| formula | symmetry | functional | remark | formation enthalpy [eV per atom] |
|---|---|---|---|---|
| cubic Sc6Ge2N | Fm-3m, No. 225 | hybrid DFT (HSE06) | doubtful: it includes the strain energy of another functional's geometry | -0.84 |